crystal & case & theory & remark & sphere-projected s population difference for the same atom (defective minus defect-free) \\
\hline
amorphous indium gallium oxide with an atomic In:Ga ratio of 2:1 & In atom (with a share of the trapped electrons; neighbours O at 2.19, 2.22, 2.26, 2.29 and 2.64 Å; nearest metal Ga at 2.66 Å; 1.75 Å from the defect) at an O vacancy (charge 0; the missing O was bonded to 1 In and 2 Ga; nearest metals In at 1.8 Å, Ga at 1.8 Å, Ga at 2.7 Å, Ga at 3.0 Å and In at 3.6 Å) & r²SCAN & a learned potential made the glass; the structure isn't a minimum in HSE06; it may ionize in a larger cell & 0.16 \\